gas-phase Ga(O₂CH)₂ fragmentation yielding Ga(O₂CH) and O₂CH; ωB97M-V//ωB97X-D3(BJ) (remark: not checked against measurements); ΔE_diss(0 K): 2.32 eV
gas-phase dissociation SiMe2(NHtBu) → SiMe(NHtBu) + CH3; ωB97M-V//ωB97X-D3(BJ) (remark: not checked against measurements); ΔE_diss(0 K): 1.92 eV
gas-phase AlCl₂(OH) fragmentation yielding AlCl₂ and OH; B2GP-PLYP-D3(BJ)//ωB97X-D3(BJ) (remark: not checked against measurements); ΔE_diss(0 K): 5.39 eV
splitting of a free MoO₂H molecule into neutral MoO₂ and H fragments; r²SCAN-D4//ωB97X-D3(BJ) (remark: not checked against measurements); ΔE_diss(0 K): 3.01 eV
splitting of a free RuH₂(PF₃)₂ molecule into neutral RuH(PF₃)₂ and H fragments; B2GP-PLYP-D3(BJ)//ωB97X-D3(BJ) (remark: not checked against measurements); ΔE_diss(0 K): 2.88 eV
the gas-phase dissociation ReO3(OH) → ReO3 + OH; B2GP-PLYP-D3(BJ)//ωB97X-D3(BJ) (remark: not checked against measurements); ΔE_diss(0 K): 4.71 eV
gas-phase dissociation Rh(Me-amd) → Rh + Me-amd, Me-amd: N,N'-dimethylacetamidinato; r²SCAN-D4//ωB97X-D3(BJ) (remark: not checked against measurements; a ground state's spin is unsure; an atom's spin-orbit lowering may be too small); ΔE_diss(0 K): 2.81 eV
splitting of a free NbF₅(C₂H₄) molecule into neutral NbF₄(C₂H₄) and F fragments; r²SCAN-D4//ωB97X-D3(BJ) (remark: not checked against measurements); ΔE_diss(0 K): 5.20 eV
gas-phase dissociation IrCp(NH3) → IrCp + NH3; PBE0-D3(BJ)//ωB97X-D3(BJ) (remark: not checked against measurements); ΔE_diss(0 K): 1.60 eV
splitting of a free GeH₂(CF₃) molecule into neutral GeH(CF₃) and H fragments; CCSD(T)//ωB97X-D3(BJ) (remark: not checked against measurements); ΔE_diss(0 K): 2.31 eV
gas-phase dissociation Si(OH)3(OEt) → Si(OH)2(OEt) + OH; PBE0-D3(BJ)//ωB97X-D3(BJ) (remark: not checked against measurements); ΔE_diss(0 K): 5.63 eV
splitting of a free TaH₂ molecule into neutral TaH and H fragments; PBE0-D3(BJ)//ωB97X-D3(BJ) (remark: not checked against measurements; a ground state's spin is unsure); ΔE_diss(0 K): 2.96 eV
splitting of a free NbOBr₂ molecule into neutral NbOBr and Br fragments; CCSD(T)//ωB97X-D3(BJ) (remark: not checked against measurements; some of this molecule's thresholds have a large triples correction); ΔE_diss(0 K): 4.23 eV
the gas-phase dissociation SnCl2(CO) → SnCl2 + CO; r²SCAN-D4//ωB97X-D3(BJ) (remark: not checked against measurements); ΔE_diss(0 K): 0.20 eV
the gas-phase dissociation PtCl(CO)2 → PtCl(CO) + CO; PBE0-D3(BJ)//ωB97X-D3(BJ) (remark: not checked against measurements); ΔE_diss(0 K): 1.14 eV
the gas-phase dissociation InCl3(OMe2) → InCl2(OMe2) + Cl; r²SCAN-D4//ωB97X-D3(BJ) (remark: not checked against measurements); ΔE_diss(0 K): 3.89 eV
the gas-phase dissociation RhH3 → RhH2 + H; ωB97M-V//ωB97X-D3(BJ) (remark: not checked against measurements); ΔE_diss(0 K): 2.80 eV
the gas-phase dissociation TaCl4(OPh) → TaCl4 + OPh; PBE0-D3(BJ)//ωB97X-D3(BJ) (remark: not checked against measurements); ΔE_diss(0 K): 3.22 eV
gas-phase dissociation MgEt(OH) → MgEt + OH; PBE0-D3(BJ)//ωB97X-D3(BJ) (remark: not checked against measurements); ΔE_diss(0 K): 4.44 eV
the gas-phase dissociation BCl2(PH3) → BCl(PH3) + Cl; r²SCAN-D4//ωB97X-D3(BJ) (remark: not checked against measurements; a ground state's spin is unsure; a ligand is only loosely held, with no true bond); ΔE_diss(0 K): 4.74 eV
the gas-phase dissociation Si(tBu)Cl2 → SiCl2 + tBu; B2GP-PLYP-D3(BJ)//ωB97X-D3(BJ) (remark: not checked against measurements); ΔE_diss(0 K): 1.74 eV
splitting of a free AsO₂F molecule into neutral AsO₂ and F fragments; CCSD(T)//ωB97X-D3(BJ) (remark: not checked against measurements); ΔE_diss(0 K): 3.95 eV
bond scission in a free Ag(O₂CH) molecule yielding Ag and O₂CH; B2GP-PLYP-D3(BJ)//ωB97X-D3(BJ) (remark: not checked against measurements); ΔE_diss(0 K): 3.20 eV
splitting of a free ReBr₄ molecule into neutral ReBr₃ and Br fragments; CCSD(T)//ωB97X-D3(BJ) (remark: not checked against measurements); ΔE_diss(0 K): 2.59 eV
gas-phase dissociation NbMe3 → NbMe2 + CH3; r²SCAN-D4//ωB97X-D3(BJ) (remark: not checked against measurements); ΔE_diss(0 K): 2.63 eV
gas-phase dissociation SiCl2(NMe2)2 → SiCl2(NMe2) + NMe2; r²SCAN-D4//ωB97X-D3(BJ) (remark: not checked against measurements); ΔE_diss(0 K): 3.79 eV
the gas-phase dissociation SF3Cl → SF3 + Cl; r²SCAN-D4//ωB97X-D3(BJ) (remark: not checked against measurements); ΔE_diss(0 K): 2.37 eV
gas-phase CH₂FCHF fragmentation yielding CH₂F and CHF, parent molecule: 1,2-difluoroethyl radical; B2GP-PLYP-D3(BJ)//ωB97X-D3(BJ) (remark: not checked against measurements); ΔE_diss(0 K): 3.81 eV
gas-phase Fe(CO)₃(PH₃) fragmentation yielding Fe(CO)₃ and PH₃; B2GP-PLYP-D3(BJ)//ωB97X-D3(BJ) (remark: not checked against measurements; a ground state's spin is unsure; spin-contaminated); ΔE_diss(0 K): 1.09 eV
gas-phase dissociation In(hmds) → In + hmds, hmds: bis(trimethylsilyl)amido; ωB97M-V//ωB97X-D3(BJ) (remark: not checked against measurements); ΔE_diss(0 K): 3.50 eV
gas-phase dissociation RhCp(NCMe) → Rh(NCMe) + Cp, NCMe: acetonitrile; PBE0-D3(BJ)//ωB97X-D3(BJ) (remark: not checked against measurements); ΔE_diss(0 K): 3.04 eV
the gas-phase dissociation ZnCl(acac) → ZnCl + acac, acac: acetylacetonato; PBE0-D3(BJ)//ωB97X-D3(BJ) (remark: not checked against measurements); ΔE_diss(0 K): 4.03 eV